1. trivanadium silicide–boron phosphide (001) interface: r2SCAN interfacial energy per unit area (γ$_{int}$) 1.24 J/m2
2. iridium–gallium antimonide (110) interface: r2SCAN interfacial energy per unit area (γ$_{int}$) 0.80 J/m2
3. MnPd(101) [P4/mmm] on AlInN$_{2}$(010) [Pmc2$_{1}$] [wurtzite (10-10)]: r²SCAN+rVV10 (remark: this method failed a lab check: work of separation) separation work 2.34 J/m2
4. InAs/In0.5Al0.125Ga0.375Sb on In0.25Ga0.75Sb(001): HSE06 + SOC band offset CBM(second layer) − CBM(first layer) 0.864 eV, band offset VBM(first layer) − VBM(second layer) -0.513 eV, computed band gap of the first layer 0.094 eV, computed band gap of the second layer 0.445 eV